Computed values

Formula  Case  Method  Remark  Mean ΔE<sub>B</sub>(W 4f) (initial state, relative to the electrode-interior mean) [eV]  W 4f ΔBE (initial state, min) vs. the electrode-interior average [eV]  Maximum initial-state ΔE<sub>B</sub>(W 4f) relative to the mean E<sub>B</sub> inside the electrode [eV]
W(001)/orthorhombic Hf<sub>0.5</sub>Zr<sub>0.5</sub>O<sub>2</sub>/W(001) stack  model's 2 W atoms bonded to eight W, one Hf and one O in the electrode in a stack  PBEsol on r²SCAN geometries  atoms' shifts narrowly missed their lab check; one small model of the interface  0.02  -0.09  0.13
amorphous HfO<sub>2</sub> film between (110)-oriented tungsten electrodes  model's 5 W atoms bonded to ten W and one Hf in the electrode in a stack  PBEsol on r²SCAN geometries  atoms' shifts narrowly missed their lab check; one small model of the interface; the stack has a lower, rebuilt form  -0.30  -0.48  0.00